First-principles data

HISS gives the C self-interstitial neighboring the C self-interstitial in 4H-CSi (μ_tot(q = +2) = 0 μB, μ_tot(q = +1) = 1 μB) (remark: such values missed their lab check) a vertical emission energy if radiative (electron capture at charge +2) of 2.44 eV and a vertical photoionization energy (hole release from charge +2) of 1.24 eV. RPBE on r2SCAN geometries gives Ga at an Ti site in a-Ti₃₅Al₁₅N₅₀ (mean value over the sites sampled) (remark: not checked against measurements; a learned potential made the glass) a substitution energy (against bulk Ga and bulk Ti) of 2.74 eV. DFT-r2SCAN gives a Si antisite on the Hf site neighboring P replacing Si in zircon-type HfO₄Si (charge +1, Cs symmetry, atom: the defect's P, with 4 O as neighbours) (remark: the structure may be metastable in r2SCAN) an on-site force constant (stiffest axis, with all other atoms held) of 73.7 eV/Å², an on-site force constant (middle axis, with all other atoms held) of 68.6 eV/Å² and an on-site force constant (softest axis, with all other atoms held) of 49.3 eV/Å². r2SCAN+rVV10 gives the removal of one surface atom as PBr3(g) on Br adsorbed on clean InP(110), coverage 4.1 nm⁻² (1.47 nm² surface cell) (remark: not checked against measurements; a rebuilt layer, which a real surface needn't reach; an upper bound) a removal energy (at the easiest site found, with any ligands taken from the surface) of 6.63 eV. transition-state theory on RPBE predicts that a single Ni adatom at a close-packed step of fcc Co(100) (remark: the same calculation in r2SCAN+rVV10 missed its lab check on barriers; the prefactor is assumed, and may be tenfold off) has a rate per path of descending the step by exchange (25 °C) of 0.47 s⁻¹, a rate per path of descending the step by exchange (100 °C) of 180 s⁻¹, a rate per path of descending the step by exchange (250 °C) of 150000 s⁻¹ and a rate per path of descending the step by exchange (400 °C) of 6.5e+06 s⁻¹. DFT-PBEsol gives the band of the bend of SiH bonded to three Si (8 modes per cell) at the reacting site after the step Si-H* + Ru(EtCp)(dmpd) → Si-Ru(EtCp)* + Hdmpd (dmpd = 2,4-dimethylpentadienyl) on Si(100)-(2×1), with one H on each dimer atom (1.2 nm² cell) (remark: not checked against measurements; the product may have lower forms) an infrared intensity (per cell, field normal to the surface) of 0.4 km/mol. DFT-r2SCAN gives an O vacancy near the interface of SiO2 on the polar faces of Al0.25Ga0.75N (3.0 Å into the amorphous SiO2 from interface 1, the metal face, (0001), of Al0.25Ga0.75N against SiO2, total charge +1, reaction: Si-H-Si → Si-Si + H on a nearby anion) (remark: one path at one site in one model; only H's modes are counted; not checked against measurements) a zero-point correction to the forward barrier (with hydrogen) of -0.084 eV, a zero-point correction to the forward barrier (with deuterium) of -0.060 eV, a zero-point correction to the reverse barrier (with hydrogen) of -0.166 eV, a zero-point correction to the reverse barrier (with deuterium) of -0.117 eV, a zero-point correction to the reaction energy (with hydrogen) of 0.081 eV and a zero-point correction to the reaction energy (with deuterium) of 0.058 eV. DFT-r2SCAN predicts that interstitial S in RhAl [Pm-3m] (under 1 bar of S2, if no compound forms) (remark: not checked against measurements; the small cell strains the interstitial, raising its energy) has a log10 of the solubility in S atoms per host atom (100 °C) of -74.2, a log10 of the solubility in S atoms per host atom (400 °C) of -43.1 and a log10 of the solubility in S atoms per host atom (800 °C) of -28.7. harmonic transition-state theory on r2SCAN+rVV10//rev-vdW-DF2 predicts that the reaction CH3CCH* → CH3CC* + H* on Al-terminated D023-ZrAl3(110) (remark: the same calculation in rev-vdW-DF2 missed its lab check on barriers) has a log10 of the forward rate constant in s⁻¹ (200 °C) of -5.9, a log10 of the forward rate constant in s⁻¹ (300 °C) of -2.6, a log10 of the forward rate constant in s⁻¹ (400 °C) of -0.2, a log10 of the backward rate constant in s⁻¹ (300 °C, per site at unit coverages) of 4.7 and a log10 of the reaction probability per collision from the gas (300 °C) of 0.0. DFT-r2SCAN gives Si replacing Hf neighboring C replacing O in polar orthorhombic HfO₂ [Pca2₁, orthorhombic] (charge -2, at a 4-fold site of O, C1 symmetry, atom: the defect's C, with 1 Si, 3 Hf and 3 O as neighbours) an on-site force constant (stiffest axis, with all other atoms held) of 27.8 eV/Å², an on-site force constant (middle axis, with all other atoms held) of 17.2 eV/Å² and an on-site force constant (softest axis, with all other atoms held) of 13.4 eV/Å². DFT-r2SCAN gives interstitial copper at the (101̄1) twin boundary in TaN (WC structure type) (1 solute atom per 0.90 nm²) (remark: not checked against measurements) a Rice-Wang change in the work of separation per solute atom (negative if embrittling) (solute at its most stable site on either fracture surface) of -4.42 eV, a change in the work of separation per area (solute at its most stable site on either fracture surface) of -0.78 J/m² and a free-surface segregation energy from an interstitial site in bulk TaN (negative if bound) (solute at its most stable site on either fracture surface) of -7.32 eV. ωB97X-D3(BJ) predicts that the gas-phase abstraction reaction Al(CH₃CH(CH₃)O)(CH₃)₂ + CF₃ → Al(CH₃CH(CH₂)O)(CH₃)₂ + CHF₃ has an activation entropy at 298 K and 1 bar (from separated reactants, doublet path) of -181.6 J/(mol K) and a zero-point contribution to the activation enthalpy (from separated reactants, doublet path) of -11.6 kJ/mol. r2SCAN+rVV10 gives a W atom (bonded to 6 Cl, and to 2 Ni and 2 Al of the surface) of intact adsorbed WCl6 on pristine NiAl(110) (adsorbate coverage of 1.08 per nm²) (remark: partly dissociated, with a bond stretched by over 18%; may be in another magnetic state; at best metastable, as a reacted form is lower) a shortest bond length W-Cl of 2.33 Å, a longest bond length W-Cl of 2.73 Å, a shortest bond length W-Ni (to the surface) of 2.46 Å, a longest bond length W-Ni (to the surface) of 3.07 Å, a shortest bond length W-Al (to the surface) of 3.04 Å and a longest bond length W-Al (to the surface) of 3.05 Å. TASK gives P_Si associated with H near the interface between SiO₂ and Si(001), model 3 (d_int = 7.7 Å (in Si, from interface #1)) (remark: one site in one model; shallow levels aren't counted; the passivant doesn't stay bonded at the defect; its depth differs with its charge) a stable charge with the Fermi level at the VBM of Si of 2 e and a stable charge with the Fermi level at the CBM of Si of 0.00 e. transition-state theory on rev-vdW-DF2 with r2SCAN+rVV10's prefactor predicts that a single Ga adatom on monolayer MoSe₂ (remark: the same calculation in r2SCAN+rVV10 missed its lab check on barriers; only a scale, as the barrier is under 3 kT) has a rate per path of hopping in the easiest direction (250 °C) of 2.1e+11 s⁻¹ and a rate per path of hopping in the easiest direction (400 °C) of 4.1e+11 s⁻¹. PBEsol ΔSCF on r2SCAN geometries predicts that Co replacing Mg in MgO (charge +1, atom: O with 1 Co at 1.99 Å and 5 Mg at 2.10 to 2.25 Å, 2.0 Å from the defect) (remark: such values missed their lab check; the ground state's spin is unsure) has a core-level O 1s binding-energy shift (relative to the perfect crystal) of 0.61 eV. harmonic transition-state theory on optB88-vdW//rev-vdW-DF2 predicts that CH₂CH₂NCH₂(a) → CH₂CHNCH₂(a) + H(a) on the Al-terminated (101̄1) face of Ni₂Al₃ (remark: the same calculation in rev-vdW-DF2 missed its lab check on barriers) has a log10 of the forward rate constant in s⁻¹ (200 °C) of 9.9, a log10 of the forward rate constant in s⁻¹ (300 °C) of 10.4, a log10 of the forward rate constant in s⁻¹ (400 °C) of 10.8 and a log10 of the backward rate constant in s⁻¹ (300 °C, per site at unit coverages) of 6.3. r2SCAN with half a core hole gives an O atom (neighbours Ga at 1.84 Å (which has 4 O), Zn at 1.92 Å (4 O), In at 2.26 Å (5 O)) in amorphous In-Ga-Zn oxide (In:Ga:Zn = 1:4:1) (defect-free, quenched sample 5, 1 eV broadening, energy scale calibrated to ZnO's measured peak) (remark: such values missed their lab check; a learned potential made the glass) an onset of the O K-edge absorption (where the cross-section reaches 0.25 Mb) of 531.90 eV, a centroid of the O K-edge absorption (over 528 to 548 eV) of 538.68 eV, a peak energy of the O K-edge absorption (1st of 2 peaks) of 535.1 eV and a peak energy of the O K-edge absorption (2nd of 2 peaks) of 543.0 eV. ωB97X-D3(BJ) predicts that the transition state of the gas-phase ligand exchange SiH(N(CH3)2)3 + AlCl3 → SiCl(N(CH3)2)3 + AlHCl2 (singlet path) has a Al-H distance (forming bond) of 1.60 Å and a Al-H Mayer bond order (forming bond) of 0.62. transition-state theory on rev-vdW-DF2 with r2SCAN+rVV10's prefactor predicts that a single Al adatom on monolayer 1T-ZrS2 (remark: the same calculation in r2SCAN+rVV10 missed its lab check on barriers) has a rate per path of hopping in the easiest direction (25 °C) of 2.8e+09 s⁻¹, a rate per path of hopping in the easiest direction (100 °C) of 1.2e+10 s⁻¹, a rate per path of hopping in the easiest direction (250 °C) of 6.3e+10 s⁻¹ and a rate per path of hopping in the easiest direction (400 °C) of 1.6e+11 s⁻¹. r2SCAN with semicore states gives an O atom (bonded to 2 In and 2 Zn at 1.92 to 2.23 Å) in a-InZnO (In:Zn = 2:1) (non-defective cell, melt-quench realization 7) (remark: such values missed their lab check; a learned potential made the glass) a quadrupole coupling C_Q of ¹⁷O of 1.98 MHz. optB88-vdW//rev-vdW-DF2 gives dissociation of adsorbed Si₂H₆ into SiH₃SiH₂* and H* on Si-terminated NiSi₂(111) bearing 5.2 CH₂CHCH₂ per nm² (surface cell area 1.15 nm²) (remark: the same calculation in rev-vdW-DF2 missed its lab check on clean surfaces' barriers; the surface itself rearranges; the layer rearranges into a higher form than its reference, and a lower one may exist; the layer has a lower arrangement that the search missed; counts from the reactant's rearranged layer; the search may have missed a lower arrangement of the layer) a reverse activation barrier from the separately adsorbed products of 1.81 eV. binary-encounter-Bethe (BEB) theory on Hartree-Fock orbitals with an ωB97M-V threshold predicts that gaseous SiF2(NiPr2) (name: (diisopropylamido)difluorosilicon) (remark: this method missed its lab check) has a peak total electron-impact ionization cross section of 21.2 Å². ωB97M-V/SMD//B3LYP-D4 gives the aqueous oxidation of the Si-Si bond of SiH2(SiH3)-SiH3 (a cluster model of silicon) by HO2⁻ (1 further explicit water, etchant at 1 mol/L, multistep oxidation) (remark: this method missed its lab check; with so few waters the barrier may be far off) a Gibbs energy barrier at 25 °C (largest rise from the reactants or any minimum reached first) of 36.5 kJ/mol, a log10 of the Eyring rate per bond in s⁻¹ (25 °C, 1 mol/L of etchant) of 6.4 and a log10 of the second-order Eyring rate constant per bond in L mol⁻¹ s⁻¹ (25 °C, dilute limit) of 6.4.